{"formula": "PdSiS3", "sg": "C2/m", "xc": "r2SCAN+rVV10", "mean distance from Si to its 4 nearest neighbours [Å]": 2.146}
{"formula": "Sn5GeSi3C", "sg": "Cm", "xc": "r²SCAN", "mean distance from Si to its 4 nearest neighbours [Å]": 2.564, "mean distance from C to its 4 nearest neighbours [Å]": 2.297}
{"formula": "CaTiSiO5", "sg": "C2/c", "xc": "HSE", "mean distance from Si to its 4 nearest neighbours [Å]": 1.634}
{"formula": "ordered Si1.5Ge0.5N2O", "sg": "P1", "xc": "r²SCAN", "mean distance from Si to its 4 nearest neighbours [Å]": 1.711}
{"formula": "Si5GeP8", "sg": "Cc", "xc": "r²SCAN", "mean distance from Si to its 4 nearest neighbours [Å]": 2.251, "mean distance from Ge to its 4 nearest neighbours [Å]": 2.325}
{"formula": "Ge2SnSi5", "sg": "Cm", "xc": "r²SCAN", "mean distance from Si to its 4 nearest neighbours [Å]": 2.419, "mean distance from Sn to its 4 nearest neighbours [Å]": 2.566}
{"formula": "ordered Si0.5Ge1.5N2O", "sg": "P1", "xc": "r²SCAN", "mean distance from Si to its 4 nearest neighbours [Å]": 1.706}
{"formula": "ordered Sn0.2Si0.4Ge0.4", "sg": "Cm", "xc": "r²SCAN", "mean distance from Si to its 4 nearest neighbours [Å]": 2.462, "mean distance from Ge to its 4 nearest neighbours [Å]": 2.471}
{"formula": "ordered BaPdSi1.5Ge1.5", "sg": "C2", "xc": "GGA-PBEsol", "mean distance from Si to its 4 nearest neighbours [Å]": 2.566, "mean distance from Ge to its 4 nearest neighbours [Å]": 2.595}
{"formula": "ordered Si0.5Ge0.5O2", "sg": "P1", "xc": "r²SCAN", "mean distance from Si to its 4 nearest neighbours [Å]": 1.620}
{"formula": "Sn2Si2Ge", "sg": "Cm", "xc": "r²SCAN", "mean distance from Si to its 4 nearest neighbours [Å]": 2.494, "mean distance from Ge to its 4 nearest neighbours [Å]": 2.519}
{"formula": "Sr2Au2ZnSi5", "sg": "Amm2", "xc": "GGA-PBEsol", "mean distance from Si to its 4 nearest neighbours [Å]": 2.516}
{"formula": "barium orthothiosilicate", "sg": "P2_1/m", "xc": "r²SCAN", "mean distance from Si to its 4 nearest neighbours [Å]": 2.126}
{"formula": "ordered Y2Si1.5Ge0.5O7", "sg": "Pm", "xc": "r²SCAN", "mean distance from Si to its 4 nearest neighbours [Å]": 1.629, "mean distance from Ge to its 4 nearest neighbours [Å]": 1.746}
{"formula": "ordered Sn0.1Si0.5Ge0.4", "sg": "Imm2", "xc": "r²SCAN", "mean distance from Si to its 4 nearest neighbours [Å]": 2.444}
{"formula": "thortveitite-type scandium pyrosilicate", "xc": "r²SCAN", "mean distance from Si to its 4 nearest neighbours [Å]": 1.626}